## orthorhombic ZnSiPAs [I2₁2₁2₁, #24], Ge-on-As substitution (Ge(As)), substitution level 1/8
optPBE-vdW results
remark: doubtful
net μ_spin per cell: 0.180 Bohr magnetons
largest local magnetic moment (spin contribution): 0.043 Bohr magnetons

## orthorhombic Ti₄MoSi₃ [Cmmm, #65], neutral Si-site vacancy (V(Si)) (next to 1 Mo, 3 Si and 8 Ti), supercell size: 32 atoms
PBEsol results
electronic DOS in a window of about ±0.4 eV centered on the Fermi energy: 0.791 states/eV per atom